Calculated properties

When monoclinic CsLiTeBr₄Cl₂ in C2 is calculated with AM05, the ΔE_mix vs. P312 CsLiTeCl₆ and P312 CsLiTeBr₆ is -0.210 meV atom⁻¹.